Calculated properties

Ba2SiS4 in Ama2, No. 40 by r²SCAN → atomic volume 29 Å³/atom
La2NiP2 in I4/mmm, No. 139, (100) plane strained biaxially by +3%, remaining dimensions unchanged by r²SCAN → mean nearest-neighbor separation 2.465 Å, d_min(La–first shell) 2.925 Å, maximum first-shell bond length around lanthanum 3.030 Å
ZnInAsTe in R3m by PET-OMAD-S (machine-learned potential) → elastic tensor component C44 19.21 GPa, νH 0.297, polycrystalline P-wave velocity 3.793 km/s, aggregate shear-wave velocity VS 2.039 km/s, elastic Debye temperature θD 222.7 K
VRhZn in P4/nmm, No. 129, (001) plane strained biaxially by -3%, remaining dimensions unchanged by optB88-vdW → calculated Eg 0.0 eV
ordered Zn0.5Hg0.5O in C2/c, No. 15, (001) plane strained biaxially by -3% by r²SCAN → maximum first-shell bond length around mercury 2.008 Å
Mg2AuZn3 in R-3m, No. 166 by r²SCAN → lattice parameter a 5.126 Å, unit-cell edge length c 13.08 Å, calculated density 7.394 g/cm3, mean nearest-neighbor separation 2.723 Å
KClF2 in C2/m, No. 12 by r²SCAN → atomic volume 21 Å³/atom
Ti4CN3 in P-3m1, No. 164 by r2SCAN-L → density of states N(E) averaged over approximately EF ± 0.2 eV 0.354 states/eV per atom